DFT results

YCuBC in P4/nmm | HISS | calculated band gap: 0.00 eV
RbNbCl6 in R-3, (11-20) surface, 4.7 Å thick film | HSE06 | calculated lowest direct band-gap energy E_dir: 3.651 eV
Ti4InGeN2 in P-6m2, O atom occupying a N lattice site (O(N)), substituted fraction x = 1/8 | SevenNet-0 (machine-learned potential) | substitution energy: -0.61 eV
Pb3SnS4 in P21/m, (010) surface, 10.3 Å thick film | SCAN+rVV10 | ionization potential: 4.77 eV
Ca2BN2F in Pnma, Ni atom occupying a B lattice site (Ni(B)), substituted fraction x = 1/8 | r2SCAN+rVV10 | total spin magnetic moment of the cell: 1 Bohr magnetons | maximum atom-resolved spin moment: 0.581 Bohr magnetons
Ba2Cu4SnGe3 in C222 | GGA-PBEsol | D(E) averaged from about 0.4 eV below to about 0.4 eV above E_F: 0.500 states/eV per atom
PbCdI4 in C2/m | r2SCAN+D3(BJ) | mean atomic volume: 39.8 Å3/atom
roterbärite (CuPdBiSe3), (001) surface, 13.3 Å thick film | GGA-PBEsol | specific surface energy: 0.28 J/m^2